According to DFT-HSE06, Ag2HgSiSe3S (Cm) has an average volume per atom of 25 Å^3/atom.
At the r²SCAN+rVV10 level, the (010) facet of orthorhombic CuAg3Cl4 (No. 31) shows an E_surf of 0.3 J m⁻².
According to DFT-HSE06, pirquitasite (AZTS) (No. 82) has a theoretical direct gap E_g^dir of 1.64 eV.
At the DFT-r2SCAN level, YGaTeO6 (P-31c) shows a κ_L along the highest-κ direction at room temperature (r2SCAN, BTE) of 11.61 W m⁻¹ K⁻¹.
At the DFT-r2SCAN level, the (110) facet of tetragonal Sn2TiO4 (No. 135) shows an E_vac − E_VBM of 5.0 eV.
According to r²SCAN+U, the (201) facet of tetragonal MnZnCa6O8 (No. 123) (remark: perhaps lowered by a distortion) has an E_surf of 0.9 J m⁻².
At the r²SCAN+rVV10 level, monoclinic Ba3Si2As4 (No. 15) shows a κ_L along the highest-κ direction at room temperature (r2SCAN, BTE) of 1.70 W m⁻¹ K⁻¹.
According to DFT-r2SCAN, HfMoTc2 (Fm-3m) has an average volume per atom of 16 Å^3/atom.
According to Boltzmann equation in r²SCAN, tetragonal MnMgTe2 (No. 115) (remark: without scattering by spins) has a κ_L anisotropy (max/min) at room temperature from the r²SCAN phonon BTE of 1.08, a lowest principal lattice thermal conductivity at room temperature from the phonon Boltzmann equation with r2SCAN force constants of 12.20 W m⁻¹ K⁻¹ and an isotropic average of the lattice thermal conductivity at room temperature at the r2SCAN level of 12.51 W m⁻¹ K⁻¹.
According to DFT-r2SCAN, the (10-2) surface of Na2Zn2O3 (P21/c) has an E_surf of 0.6 J m⁻².
According to DFT-r2SCAN, orthorhombic GaZr3C (No. 63) has a ρ_calc of 6.63 g/cm^3, a formation energy with respect to competing phases of -27 meV atom⁻¹, a cohesion energy of 6.29 eV per atom and a density of states at the Fermi energy of 0.63 per eV per atom.
According to DFT-r2SCAN, orthorhombic Au3Y4Ge (No. 38) has a heat of formation of -0.9 eV per atom.